r2SCAN meta-GGA predicts that polar orthorhombic (Pca21) Hf0.5Zr0.5O2 with La on 6.25% of the cation sites and W on 3.12% of the cation sites (stress-free, one quasi-random Zr15Hf14La2WO64 cell, single domain, axis 1 the long one and 3 along the polarization as counted from fluorite) (remark: not checked against measurements) has a stress-form piezoelectric constant (e33) of -1.76 C/m², a stress-form piezoelectric constant (e31) of -2.87 C/m², a stress-form piezoelectric constant (e32) of -1.94 C/m², a stress-form piezoelectric constant (e15) of -0.43 C/m² and a stress-form piezoelectric constant (e24) of 0.56 C/m². r²SCAN+rVV10 on rev-vdW-DF2 geometries gives an ordered monolayer of the sulfonic acid C12H26O3S (R-SO3H → RSO3* + H*, R = dodecyl, H* on a surface anion) on pristine (10-10) face of AlN (packing density 2.59 molecules/nm², 2 per supercell) (remark: this kind of calculation missed its lab check; such changes were mostly too negative) a work function shift relative to the uncoated surface, from the vacuum potential step in the absence of band bending of -0.28 eV. r2SCAN meta-GGA predicts that a Ga atom (bonded to 4 O; 3.02 Å from the defect) at interstitial H (charge +1; as a hydroxyl; nearest metals Ga at 2.3 Å, Ga at 2.4 Å, In at 2.8 Å, Ga at 3.0 Å and Ga at 3.0 Å) in amorphous oxide of In and Ga in the atomic ratio 1:2 (remark: such values missed their lab check; a learned potential made the glass) has a nuclear quadrupole coupling constant C_Q of ⁷¹Ga of -10.7 MHz and an EFG asymmetry parameter η of 0.48. ωB97M-V/SMD//B3LYP-D4 predicts that the intermediate in the aqueous cleavage of the Si-H bond of Si(OSiH3)2(SiH3)-H (a cluster model of silicon's native oxide) by water (helped by NH3) (3 further explicit waters, etchant at 1 mol/L, associative path; at this point: adduct) has a Si-H Wiberg bond order (bond to the leaving group) of 0.81, an IAO charge on the central Si atom of 1.22 e and a leaving-hydrogen IAO charge of -0.23 e.